According to r2SCAN, an In atom (bonded to 5 O; 3.38 Å from the defect) at an O vacancy (charge 0; the missing O was bonded to 2 In and 1 Ga; nearest metals In at 1.5 Å, Ga at 1.9 Å, Zn at 3.0 Å, In at 3.1 Å and Ga at 3.4 Å) in InGaZnO$_4$ (amorphous, low density, 4.75 g/cm³) (remark: such values missed their lab check, which had only other elements; a learned potential made the glass; includes a lasting rearrangement of the glass) has a C_Q(¹¹⁵In) of -92 MHz and a quadrupolar asymmetry of 0.46.